| Crystal | System | Method | Remark | Result |
|---|---|---|---|---|
| amorphous indium gallium zinc oxide with an atomic ratio of In:Ga:Zn = 2:1:1 | O atom (bonded to 1 In, 1 Ga and 1 Zn; 2.49 Å from the defect) at an O vacancy holding one H (charge -1; as H on metal; the missing O was bonded to 2 In and 1 Ga; nearest metals Ga at 1.5 Å, In at 1.7 Å, In at 2.3 Å, Ga at 3.8 Å and In at 3.9 Å) | HSE06 on r2SCAN geometries | such values missed their lab check; a learned potential made the glass; metals trap two of the electrons, and in HSE06 such forms are almost never as stable as charge +1 | quadrupole coupling C_Q of ¹⁷O 6.13 MHz |
| amorphous indium-gallium oxide (3:1 In:Ga) | O atom (bonded to 4 In at 2.11 to 2.32 Å), defect-free, quenched sample 4 | HSE06 on r2SCAN geometries | such values missed their lab check; a learned potential made the glass | quadrupole coupling C_Q of ¹⁷O -1.55 MHz |
| amorphous indium-zinc oxide (2:1 In:Zn) | O atom (bonded to 3 In; 3.71 Å from the defect) at interstitial H (charge +1; as a hydroxyl; nearest metals In at 2.6 Å, Zn at 2.6 Å, In at 2.7 Å, In at 3.1 Å and In at 3.2 Å) | HSE06 on r2SCAN geometries | such values missed their lab check; a learned potential made the glass; includes a lasting rearrangement of the glass | quadrupole coupling C_Q of ¹⁷O 5.11 MHz |
| InGaZnO₄ in the amorphous state | O atom (bonded to 2 In, 1 Ga and 1 Zn; 3.15 Å from the defect) at an O vacancy (charge +2; the missing O was bonded to 1 In and 2 Ga; nearest metals Ga at 1.9 Å, Ga at 2.2 Å, In at 2.3 Å, Zn at 2.8 Å and Zn at 2.9 Å) | DFT-r2SCAN | such values missed their lab check; a learned potential made the glass | quadrupole coupling C_Q of ¹⁷O -1.20 MHz; field-gradient asymmetry η 0.26 |
| amorphous indium gallium zinc oxide with an atomic ratio of In:Ga:Zn = 3:1:2 | O atom (bonded to 3 In and 1 Zn at 2.07 to 2.28 Å), defect-free, quenched sample 3 | r2SCAN with semicore states | such values missed their lab check; a learned potential made the glass | quadrupole coupling C_Q of ¹⁷O 4.07 MHz |
| amorphous indium-gallium oxide (1:2 In:Ga) | O atom (bonded to 1 In and 2 Ga; 3.78 Å from the defect) at an O vacancy (charge +2; the missing O was bonded to 1 In and 2 Ga; nearest metals Ga at 1.8 Å, Ga at 2.2 Å, In at 2.7 Å, Ga at 3.5 Å and Ga at 3.5 Å) | LAK on r2SCAN geometries | such values missed their lab check; a learned potential made the glass; includes a lasting rearrangement of the glass | quadrupole coupling C_Q of ¹⁷O -4.55 MHz |
| amorphous indium gallium zinc oxide with an atomic ratio of In:Ga:Zn = 1:3:2 | O atom (bonded to 2 In and 1 Ga; 3.19 Å from the defect) at an O vacancy holding one H (charge -1; as H on metal; the missing O was bonded to 1 In, 1 Ga and 1 Zn; nearest metals Zn at 1.5 Å, Ga at 1.6 Å, In at 2.4 Å, Ga at 3.1 Å and Zn at 3.3 Å) | DFT-r2SCAN | such values missed their lab check; a learned potential made the glass; the structure isn't a minimum in HSE06; metals trap two of the electrons, and in HSE06 such forms are almost never as stable as charge +1 | quadrupole coupling C_Q of ¹⁷O 5.02 MHz; field-gradient asymmetry η 0.57 |
| amorphous In-Ga-Zn oxide (In:Ga:Zn = 1:3:6) | O atom (bonded to 1 In, 1 Ga and 2 Zn; 3.62 Å from the defect) at an O vacancy holding one H (charge -1; as H on metal; the missing O was bonded to 2 Ga and 1 Zn; nearest metals Ga at 1.8 Å, Zn at 2.0 Å, Ga at 2.4 Å, Zn at 2.5 Å and Zn at 3.1 Å) | LAK on r2SCAN geometries | such values missed their lab check; a learned potential made the glass; it may ionize in a larger cell; metals trap two of the electrons, and in HSE06 such forms are almost never as stable as charge +1 | quadrupole coupling C_Q of ¹⁷O -2.78 MHz |
| amorphous indium gallium zinc oxide with an atomic ratio of In:Ga:Zn = 3:1:1 | O atom (bonded to 3 In and 1 Zn; 3.09 Å from the defect) at an O vacancy holding two H (charge 0; as two H on metals; the missing O was bonded to 3 In; nearest metals In at 2.0 Å, In at 2.2 Å, In at 2.5 Å, Zn at 2.6 Å and In at 3.6 Å) | DFT-r2SCAN | such values missed their lab check; a learned potential made the glass; the sign means little, as η is near 1 | quadrupole coupling C_Q of ¹⁷O 1.91 MHz; field-gradient asymmetry η 0.91 |
| amorphous indium-gallium oxide (1:1 In:Ga) | O atom (bonded to 2 In and 1 Ga; 2.92 Å from the defect) at an O vacancy holding one H (charge -1; as H on metal; the missing O was bonded to 3 In; nearest metals In at 1.7 Å, In at 1.9 Å, In at 2.4 Å, Ga at 3.4 Å and In at 3.4 Å) | HSE06 on r2SCAN geometries | such values missed their lab check; a learned potential made the glass; metals trap two of the electrons, and in HSE06 such forms are almost never as stable as charge +1; the sign means little, as η is near 1 | quadrupole coupling C_Q of ¹⁷O -5.41 MHz |
| amorphous In-Zn oxide (In:Zn = 1:1) | O atom (bonded to 2 In and 1 Zn; 1.47 Å from the defect) at interstitial H (charge +1; as a hydroxyl; nearest metals Zn at 2.2 Å, Zn at 2.3 Å, In at 2.4 Å, Zn at 2.8 Å and In at 2.9 Å) | DFT-r2SCAN | such values missed their lab check; a learned potential made the glass | quadrupole coupling C_Q of ¹⁷O 3.15 MHz; field-gradient asymmetry η 0.76 |
| amorphous In-Ga-Zn oxide (In:Ga:Zn = 1:2:1) | O atom (bonded to 1 In, 1 Ga and 1 Zn; 2.49 Å from the defect) at an O vacancy (charge +2; the missing O was bonded to 1 In and 2 Ga; nearest metals Ga at 2.1 Å, In at 2.4 Å, Ga at 2.5 Å, Ga at 3.2 Å and Ga at 3.4 Å) | LAK on r2SCAN geometries | such values missed their lab check; a learned potential made the glass | quadrupole coupling C_Q of ¹⁷O 4.12 MHz |
| In₂O₃ in the amorphous state | O atom (bonded to 3 In; 2.62 Å from the defect) at an O vacancy (charge +2; the missing O was bonded to 4 In; nearest metals In at 2.2 Å, In at 2.5 Å, In at 2.9 Å, In at 3.0 Å and In at 3.6 Å) | DFT-r2SCAN | such values missed their lab check; a learned potential made the glass | quadrupole coupling C_Q of ¹⁷O 5.95 MHz; field-gradient asymmetry η 0.56 |
| amorphous indium gallium zinc oxide with an atomic ratio of In:Ga:Zn = 4:1:1 | O atom (bonded to 3 In and 1 Zn; 3.67 Å from the defect) at interstitial H (charge -1; as a hydroxyl; nearest metals In at 2.4 Å, Zn at 2.6 Å, In at 2.8 Å, In at 2.8 Å and In at 3.1 Å) | HSE06 on r2SCAN geometries | such values missed their lab check; a learned potential made the glass; metals trap two of the electrons, and in HSE06 such forms are almost never as stable as charge +1; includes a lasting rearrangement of the glass | quadrupole coupling C_Q of ¹⁷O 4.19 MHz |
| amorphous indium gallium zinc oxide with an atomic ratio of In:Ga:Zn = 10:1:1 | O atom (bonded to 3 In and 1 Ga; to 2 In and 1 Ga without the defect; 1.96 Å from the defect) at interstitial H (charge -1; as a hydroxyl; nearest metals In at 2.4 Å, In at 2.5 Å, In at 2.5 Å, In at 2.6 Å and In at 3.1 Å) | LAK on r2SCAN geometries | such values missed their lab check; a learned potential made the glass; it may ionize in a larger cell; metals trap two of the electrons, and in HSE06 such forms are almost never as stable as charge +1; includes a lasting rearrangement of the glass | quadrupole coupling C_Q of ¹⁷O -1.58 MHz |
| amorphous indium gallium zinc oxide with an atomic ratio of In:Ga:Zn = 2:3:1 | O atom (bonded to 2 In and 1 Ga at 1.96 to 2.09 Å), defect-free, quenched sample 2 | LAK on r2SCAN geometries | such values missed their lab check; a learned potential made the glass | quadrupole coupling C_Q of ¹⁷O 4.60 MHz |
| Ga₂O₃ in the amorphous state | O atom (bonded to 3 Ga; 3.62 Å from the defect) at interstitial H (charge -1; as a hydroxyl; nearest metals Ga at 2.4 Å, Ga at 2.5 Å, Ga at 2.5 Å, Ga at 2.6 Å and Ga at 2.9 Å) | HSE06 on r2SCAN geometries | such values missed their lab check; a learned potential made the glass; metals trap two of the electrons, and in HSE06 such forms are almost never as stable as charge +1 | quadrupole coupling C_Q of ¹⁷O 6.13 MHz |
| amorphous In-Zn oxide (In:Zn = 1:3) | O atom (bonded to 1 In and 3 Zn; 3.78 Å from the defect) at interstitial H (charge +1; as a hydroxyl; nearest metals Zn at 2.3 Å, In at 2.7 Å, Zn at 2.7 Å, Zn at 2.8 Å and In at 2.8 Å) | HSE06 on r2SCAN geometries | such values missed their lab check; a learned potential made the glass | quadrupole coupling C_Q of ¹⁷O -1.52 MHz |
| amorphous indium gallium zinc oxide with an atomic ratio of In:Ga:Zn = 2:1:2 | O atom (bonded to 3 In and 1 Zn; 3.43 Å from the defect) at interstitial H (charge -1; as H on metal; nearest metals In at 1.9 Å, In at 2.0 Å, Zn at 3.1 Å, Zn at 3.3 Å and Zn at 3.5 Å) | DFT-r2SCAN | such values missed their lab check; a learned potential made the glass; usually not the lowest form at this charge; includes a lasting rearrangement of the glass | quadrupole coupling C_Q of ¹⁷O -2.60 MHz; field-gradient asymmetry η 0.68 |
| amorphous indium-zinc oxide (1:2 In:Zn) | O atom (bonded to 1 In and 3 Zn at 1.93 to 2.27 Å), defect-free, quenched sample 2 | HSE06 on r2SCAN geometries | such values missed their lab check; a learned potential made the glass | quadrupole coupling C_Q of ¹⁷O 2.32 MHz |
| amorphous indium gallium zinc oxide with an atomic ratio of In:Ga:Zn = 5:1:3 | O atom (bonded to 3 In at 2.02 to 2.10 Å), defect-free, quenched sample 2 | LAK on r2SCAN geometries | such values missed their lab check; a learned potential made the glass | quadrupole coupling C_Q of ¹⁷O 4.77 MHz |
| amorphous In-Ga-Zn oxide (In:Ga:Zn = 5:1:6) | O atom (bonded to 1 In, 1 Ga and 2 Zn; 3.06 Å from the defect) at an O vacancy (charge 0; the missing O was bonded to 3 In and 1 Zn; nearest metals In at 1.5 Å, Zn at 1.8 Å, In at 2.3 Å, In at 2.9 Å and Zn at 3.3 Å) | HSE06 on r2SCAN geometries | such values missed their lab check; a learned potential made the glass | quadrupole coupling C_Q of ¹⁷O 4.46 MHz |
| amorphous indium gallium zinc oxide with an atomic ratio of In:Ga:Zn = 1:1:4 | O atom (bonded to 1 In, 1 Ga and 2 Zn; 2.72 Å from the defect) at interstitial H (charge -1; as H on metal; nearest metals Zn at 1.6 Å, Zn at 2.0 Å, Zn at 2.5 Å, Zn at 2.7 Å and Zn at 3.1 Å) | DFT-r2SCAN | such values missed their lab check; a learned potential made the glass; usually not the lowest form at this charge | quadrupole coupling C_Q of ¹⁷O -3.05 MHz; field-gradient asymmetry η 0.46 |
| amorphous indium gallium zinc oxide with an atomic ratio of In:Ga:Zn = 2:2:1 | O atom (bonded to 2 In and 1 Ga; 2.54 Å from the defect) at interstitial H (charge -1; as H on metal; nearest metals In at 1.8 Å, In at 2.1 Å, Ga at 3.3 Å, Zn at 3.4 Å and In at 3.6 Å) | HSE06 on r2SCAN geometries | such values missed their lab check; a learned potential made the glass; usually not the lowest form at this charge | quadrupole coupling C_Q of ¹⁷O 5.50 MHz |
| amorphous gallium-zinc oxide (1:5 Ga:Zn) | O atom (bonded to 1 Ga and 3 Zn at 1.93 to 2.13 Å), defect-free, quenched sample 2 | HSE06 on r2SCAN geometries | such values missed their lab check; a learned potential made the glass | quadrupole coupling C_Q of ¹⁷O -3.36 MHz |
| amorphous indium gallium zinc oxide with an atomic ratio of In:Ga:Zn = 3:2:1 | O atom (bonded to 1 In, 2 Ga and 1 Zn; 2.89 Å from the defect) at an O vacancy holding one H (charge -1; as H on metal; the missing O was bonded to 2 In and 2 Ga; nearest metals In at 2.0 Å, In at 2.3 Å, Ga at 2.3 Å, Ga at 2.3 Å and In at 2.9 Å) | LAK on r2SCAN geometries | such values missed their lab check; a learned potential made the glass; it may ionize in a larger cell; metals trap two of the electrons, and in HSE06 such forms are almost never as stable as charge +1 | quadrupole coupling C_Q of ¹⁷O 2.92 MHz |